| crystal | symmetry | system | method | remark | result |
|---|---|---|---|---|---|
| a-GaZnO (Ga:Zn = 1:1) | - | Ga atom (bonded to 4 O; 3.64 Å from the defect) at an O vacancy (charge 0; the missing O was bonded to 4 Zn; nearest metals Zn at 1.8 Å, Zn at 1.8 Å, Zn at 1.9 Å, Zn at 3.0 Å and Ga at 3.3 Å) | r2SCAN | not checked against measurements; a learned potential made the glass; with the core hole its sign may differ | Ga 1s binding energy shift without final-state effects, relative to the Ga average in the defect-free film -0.29 eV; initial-state chemical shift of the Ga 1s XPS binding energy from the same atom's defect-free value 0.00 eV |
| amorphous carbon-doped silicon oxide (SiCOH) with a methyl/Si molar ratio of unity (represented by Si22C22O33H66) | - | one Kr atom, energetically preferred site in one glass model, centered 2.84 Å from the nearest atom of the unperturbed network, closest approach Kr–H at 2.95 Å | r2SCAN+rVV10 | not checked against measurements; the glass is a bond-switching model | solution energy (relative to the free gas, negative if bound) -0.25 eV; solution-energy zero-point correction ΔE_ZPE 0.01 eV |
| clean 2×2 adatom–rest-atom reconstructed Si(111) | - | etch step CH2F2(g) → CH2F (on 1 Si) + F (on 1 Si) (CH2F2 breaking its C-F bond), A = 1.54 nm² per surface cell | HSE06-D3(BJ)//r2SCAN+rVV10 | not checked against measurements | activation energy from the adsorbed state 0.82 eV; ΔETS (relative to the separated reactants) 0.56 eV; reverse reaction barrier 3.86 eV; maximum energy climb along the reaction path, from any state to a later one 0.82 eV |
| Ga vacancy-3H complex in the near-interface region of Al2O3 on GaN(0001) | - | at a depth of 0.8 Å in GaN, measured from interface 1 between its Ga face (0001) and Al2O3 | r2SCAN | one site in one model; a metastable level in HSE06; the defect moves or rebonds away from this site; includes a wider rearrangement of the stack; an unsure charge correction; the same calculation in HSE06 missed its lab check | E(+4/+3) − EV, with EV of GaN 0.42 eV |
| Hf–O bond cleavage of the Hf(OH)3–OZr(OH)3 cluster (a doped/mixed HfO2 model) by HF2⁻ in water | - | 1 M etchant, 3 more waters treated explicitly, bond from the metal to the incoming group forms first | r2SCAN-D4/SMD//B3LYP-D4 | this method missed its lab check; includes the metal's uptake of water; the metal may hold too few waters; forms with a further bridge, which can be much lower, were left out | relative free energy of the product complex (PC) at 25 °C, with the sum of the isolated reactants set to zero -149.6 kJ mol⁻¹ |
| non-crystalline GeO2 | - | reaction Ge-O + CH3OH → Ge-OCH3 + H-O of one molecule with one Ge-O bond, lowest value found among bonds of this type | PBE0-D3(BJ) on r2SCAN+rVV10 geometries | the same calculation in r2SCAN+rVV10 missed its lab check on reaction energies; a learned potential made the glass; the attacked bond doesn't fully break | energy change on reaction, starting from the free gas and the gas-free glass (negative when favoured) -0.62 eV |
| vacant As site close to the coherent, pseudomorphic In0.5Ga0.5As/InP(001) interface | - | depth in In0.5Ga0.5As = 0.8 Å relative to interface 1, first-shell neighbours 1×Ga, 3×In | HSE06 | one site in one model | net magnetic moment (spin only) in charge state +2 1 Bohr magnetons; smallest In-In interatomic distance across the vacant site (charge state +2) 4.12 Å; maximum Hirshfeld spin moment on a single atom (In), charge state +2 0.23 Bohr magnetons |
| H loss from cyclo[CCCH2CH2CH(O)CCH2CH]* to the surface, giving cyclo[CCCH2CH2CH(O)CCHCH]* + H*, on Ir(100) | - | - | harmonic transition-state theory on RPBE//rev-vdW-DF2 | - | log₁₀ of the forward rate constant kf (s⁻¹) at 200 °C 8.2; log₁₀ of the forward rate constant kf (s⁻¹) at 300 °C 9.1; log₁₀ of the forward rate constant kf (s⁻¹) at 400 °C 9.8; log10 kb (s⁻¹ per site, unit coverages) at 300 °C 6.4 |
| wurtzite GaN | P63mc | Mn on Ga's site next to a vacancy of Ga, charge +2, spin 5/2, about Cs symmetry, nucleus: Ga with 4 N at 1.93 to 1.94 Å, 5.57 Å from the atom with the most spin, mean of 2 alike | PBEsol on HSE06 geometries | a state with opposed spins is lower; the ground state is unsure; not a gapped ground state in this method | nuclear quadrupole coupling constant (NQCC) of gallium-69 10.4 MHz; spin-up minus spin-down electron count in the atom's Voronoi cell -0.001 electrons |
| Si–N bond-breaking reaction of Si(NHSiH3)2(NH2)-NH2 (a cluster representing silicon nitride) with F⁻ and NH4⁺ in water | - | 1 M pre-complexed etchant, +3 explicit H2O, associative route | r2SCAN-D4/SMD//B3LYP-D4 | this method missed its lab check; the change with temperature is unreliable; ωB97M-V's Si-N barriers are far below those from measured etch rates | log10 k (Eyring, per bond, k in s⁻¹, 80 °C, 1 M preassociated etchant) 5.1 |
| corundum (Al2O3) | - | pair made of substitutional fluorine on the oxygen site and substitutional zinc on the aluminum site, charge -2, atom: Al with 1 F at 1.77 Å and 5 O at 1.89 to 2.05 Å, 1.8 Å from the defect | r2SCAN ΔSCF | such values missed their lab check, which had only other elements | Al 2p core-level shift relative to the perfect crystal -0.70 eV; initial-state component of the aluminum 2p XPS chemical shift, referenced to the defect-free host -0.41 eV; final-state term of the Al 2p CLS (referenced to the defect-free bulk) -0.29 eV |
| a-In–Ga–Zn–O with cation ratio In:Ga:Zn = 2:3:1 | - | O atom (bonded to 3 In; 3.58 Å from the defect) at an O vacancy holding one H (charge -1; as H on metal; the missing O was bonded to 2 In and 1 Ga; nearest metals In at 1.6 Å, Ga at 2.4 Å, In at 2.4 Å, Ga at 2.8 Å and Zn at 3.1 Å) | HSE06 on r2SCAN geometries | such values missed their lab check; a learned potential made the glass; metals trap two of the electrons, and in HSE06 such forms are almost never as stable as charge +1 | ¹⁷O quadrupolar coupling constant C_Q 6.02 MHz |
| second transition state in the aqueous cleavage of the Si-C bond of Si(OH)2F-CH3 (a cluster model of a low-k organosilicate) by water (helped by ethylenediamine) | - | 3 further explicit waters, etchant at 1 mol/L, associative path; at this point: Si-C breaks and 2 H transfers | ωB97M-V/SMD//B3LYP-D4 | - | Wiberg bond index of the Si–C bond to the leaving group 0.20; IAO partial charge of the central Si 1.92 e; leaving-carbon IAO charge -1.00 e |
| N replacing O, plus added H, near the interface of an amorphous HfO2 layer on amorphous In2O3 | - | depth in a-In2O3 = 5.5 Å, relative to interface 1 | r2SCAN | one site in one model; one charge is only metastable; the passivant doesn't stay bonded at the defect; a nearby site is lower; a lower state of another sort isn't counted; includes a wider rearrangement of the stack; an unsure charge correction; the same calculation in HSE06 missed its lab check | trap energy ET − EV for the +6/+5 transition, with respect to the a-In2O3 valence band 2.93 eV; trap energy ET − EV for the +5/+4 transition, with respect to the a-In2O3 valence band 2.16 eV |
| W deposition on an W(110) substrate by thermal ALD with sequential exposures to WOCl4 and then SiH4 | - | doses: 10 Pa for 2 s then 100 Pa for 10 s, with 5 s purges | a mean-field microkinetic model on optB88-vdW//rev-vdW-DF2 (worse than guessing on published processes) | this model missed its lab check; some by-products' volatility is assumed; the window has gaps | lower limit of the ALD temperature window (scanned from 50 to 400 °C) 125 °C; upper temperature limit of the ALD window (scanned from 50 to 400 °C) 400 °C |
| ferroelectric orthorhombic HfO2 | - | pair made of substitutional carbon on the oxygen site and substitutional lanthanum on the hafnium site, charge +1, at a 4-fold site of O, C1 symmetry, local vibrational mode: the only one | PBEsol at r2SCAN's lattice | its lab check passed, but had no case like this | harmonic vibrational frequency 872 cm^-1 |